1. aqueous conversion of [Cu(C6H5O7)(OH)(H2O)]²⁻ (distorted square pyramidal, doublet, ligand bound by 1 alcohol OH and 2 carboxyl O, protonated at coordinated alcohol O) to [Cu(C6H5O7)(OH)(H2O)2]²⁻ (square pyramidal, doublet, ligand bound by 1 alcohol OH and 1 carboxyl O, protonated at coordinated alcohol O), balanced by liquid water; ligand, in any protonation state: citrate: r2SCAN-D4/SMD//B3LYP-D4 with no outer waters (remark: not checked against measurements) ΔG° at 25 °C 12.1 kJ mol⁻¹
2. gas-phase reaction ZnH(SiH3) → Zn + SiH4: ωB97M-V//PBE0-D3(BJ) (remark: not checked against measurements) enthalpy of reaction at 298 K -2.0 kJ mol⁻¹, reaction Gibbs energy, ΔrG, at T = 298 K and p = 1 bar -29 kJ mol⁻¹, reaction Gibbs energy, ΔrG, at T = 500 K and p = 1 bar -47 kJ mol⁻¹, reaction Gibbs energy, ΔrG, at T = 700 K and p = 1 bar -64 kJ mol⁻¹
3. amorphous-phase Ga₂O₃, Ga atom (neighbours O at 1.84, 1.85, 1.89 and 1.99 Å; nearest metal Ga at 2.69 Å; 2.05 Å from the defect) at an O vacancy holding one H (charge 0; as H on metal; the missing O was bonded to 3 Ga; nearest metals Ga at 1.8 Å, Ga at 2.0 Å, Ga at 2.1 Å, Ga at 3.2 Å and Ga at 3.4 Å): HSE06 on r2SCAN geometries (remark: a learned potential made the glass; this form is never the stable one in HSE06) s-like net spin within the atom's PAW radius 0.025 electrons, p contribution to the atom's net spin in its projector augmented-wave (PAW) sphere 0.032 electrons, on-site d spin population (PAW sphere) 0.019 electrons
4. neutral K atom interacting with a neutral Au atom in vacuum, lowest electronic state found, head-on collision, by centre-of-mass energy: scalar-relativistic r2SCAN (remark: not checked against measurements) apsis of the collision at 1 eV 1.949 angstrom, apsis of the collision at 3 eV 1.835 angstrom, apsis of the collision at 10 eV 1.621 angstrom, apsis of the collision at 30 eV 1.379 angstrom, apsis of the collision at 100 eV 1.099 angstrom, apsis of the collision at 300 eV 0.859 angstrom
5. amorphous In-Ga-Zn oxide (In:Ga:Zn = 4:1:1), In atom (bonded to 6 O; 2.38 Å from the defect) at interstitial H (charge -1; as a hydroxyl; nearest metals In at 2.4 Å, In at 2.5 Å, In at 2.8 Å, In at 2.9 Å and In at 2.9 Å): LAK on r2SCAN geometries (remark: such values missed their lab check, which had only other elements; a learned potential made the glass; it may ionize in a larger cell; metals trap two of the electrons, and in HSE06 such forms are almost never as stable as charge +1; includes a lasting rearrangement of the glass) ¹¹⁵In quadrupole coupling C_Q (eQV_zz/h) 115 MHz
6. wurtzite BeO (P6₃mc), zinc on the beryllium site (Zn_{Be}), charge -2: DFT-r2SCAN Zn self-force constant along the softest principal axis 10.5 eV/Å², Zn self-force constant in the principal direction of intermediate stiffness 11.6 eV/Å², on-site force constant of Zn along the stiffest direction 19.6 eV/Å²
7. surface reaction OCHC(O)O(ads) + O(ads) → OC(O)CO(ads) + OH(ads) on Cu(111): optB88-vdW//rev-vdW-DF2 (remark: not checked against measurements) reaction energy for separately adsorbed reactants and products 0.15 eV
8. reaction of adsorbed MoO₂I₂ with adsorbed Al to give adsorbed MoO₂I and adsorbed AlI on Mo(321) pre-covered with 5.4 Al atoms per nm², 1.11 nm² cell: harmonic transition-state theory on rev-vdW-DF2 (remark: this method missed its lab check on clean surfaces' barriers; it may split as it lands; may be too fast, as any rise to the separated fragments isn't counted) log₁₀(k1/s⁻¹), forward step, per site with θ = 1 for each adsorbed reactant, T = 200 °C 11.0, log₁₀(k1/s⁻¹), forward step, per site with θ = 1 for each adsorbed reactant, T = 300 °C 11.3, log₁₀(k1/s⁻¹), forward step, per site with θ = 1 for each adsorbed reactant, T = 400 °C 11.5